DFT results

DD-RSH-CAM predicts that the B interstitial (B_i) in zinc-blende ZnSe in F-43m has a nearest-neighbor B-Se distance (charge state +3) of 1.96 Å, a nearest-neighbor B-Zn distance (charge state +1) of 1.95 Å, a nearest-neighbor B-Se distance (charge state 0) of 1.85 Å and a nearest-neighbor B-Se distance (charge state -1) of 1.93 Å.
DD-RSH-CAM gives substitutional B on the Ge site (B_Ge) in cristobalite-like germanium diselenide in I-42d a nearest-neighbor B-Se distance (charge state +1) of 1.92 Å, a displacement of B from the lattice site in charge state +1 of 0.66 Å, a nearest-neighbor B-Se distance (charge state -1) of 2.05 Å and a displacement of B from the lattice site in charge state -1 of 0.01 Å.